LaV<sub>3</sub>O<sub>9</sub> (space group C222<sub>1</sub>, no. 20) by HSEsol => formation enthalpy -2.7 eV/atom
Cu<sub>2</sub>SnSeS<sub>2</sub> (space group Cmc2<sub>1</sub>, no. 36) by HSE06 => formation enthalpy -0.4 eV/atom
Gd<sub>3</sub>Pd<sub>5</sub> (space group Cmcm, no. 63) by r2SCAN => formation enthalpy -0.9 eV/atom
Hf7Se (space group Fm-3m) by r2SCAN => formation enthalpy 0.0 eV/atom
Ba2CoF6 (space group I4/mmm) by r2SCAN => formation enthalpy -3.5 eV/atom
BiInO<sub>4</sub> (space group Cmmm, no. 65) by r2SCAN => formation enthalpy -1.3 eV/atom
Sc2FeAl8 (space group P4/mmm) by r2SCAN => formation enthalpy -0.4 eV/atom
RhSn<sub>2</sub> (space group I4/mcm, no. 140) by r2SCAN => formation enthalpy -0.4 eV/atom
YThN2 (space group P4/mmm) by r2SCAN => formation enthalpy -1.8 eV/atom
Ce<sub>2</sub>Mn<sub>3</sub>Cu<sub>9</sub>As<sub>7</sub> (space group P-6, no. 174) by r2SCAN => formation enthalpy -0.5 eV/atom
Sc<sub>2</sub>BC<sub>2</sub> (space group I4/mmm, no. 139) by r2SCAN => formation enthalpy -0.7 eV/atom
La<sub>3</sub>PtSn<sub>3</sub> (space group C2/m, no. 12) by r2SCAN => formation enthalpy -1.0 eV/atom